{"formula": "Fm-3m CaF2 (110)/Fd-3m Si (110) heterojunction, fit 4", "xc": "r²SCAN+rVV10 with HSE06 band edges", "valence band offset of the film with respect to the substrate [eV]": -6.06, "conduction band offset of the film with respect to the substrate [eV]": 2.31, "lab value": "the interface of Si with CaF2: conduction band offset 2.3 eV (CaF2's edge is the higher, film, (111) face, XPS)"}
{"formula": "R-3m RbSmO2 (10-14)/Cmcm Ta3N5 (001) heterojunction", "xc": "r²SCAN+rVV10 with HSE06 band edges", "remark": "4f levels left out", "valence band offset of the film with respect to the substrate [eV]": -1.77, "conduction band offset of the film with respect to the substrate [eV]": 0.876}